Computed values

Calculations on LuYCo₄ (F4̄3m, No. 216) with PET-OMat-S (machine-learned potential) yield a formation energy from the elements of -0.24 eV atom⁻¹.
Calculations on 4H-silicon carbide (P63mc starting geometry) with GGA-PBE yield a formation energy from the elements of -0.27 eV atom⁻¹. In the lab, SiC (P63mc) shows a formation enthalpy of -66.6 kJ/mol (4H).